DFT results

Q: What does hybrid DFT (HSE06) give for tetragonal LiCuNp$_2$O$_2$Se$_2$ [P$\bar{4}$m2]?
A: The calculated smallest valence-to-conduction band separation at the same k-point is 2.36 eV.

Q: What does r2SCAN+rVV10 give for NaCdSb [Pnma]?
A: The calculated smallest valence-to-conduction band separation at the same k-point is 0.40 eV and the calculated band gap including spin-orbit coupling is 0.22 eV.

Q: What does hybrid DFT (HSE06) give for triclinic SrCaSmBiO$_6$ [P$\bar{1}$] (remark: 4f levels left out)?
A: The calculated smallest valence-to-conduction band separation at the same k-point is 3.87 eV, the calculated band gap including spin-orbit coupling is 3.63 eV and the calculated minimum vertical band gap in the presence of SOC is 3.88 eV.

Task: estimate the hybrid DFT (HSE06) result for trigonal NiIr$_2$F$_9$ [P321].
Answer: calculated smallest valence-to-conduction band separation at the same k-point 0.45 eV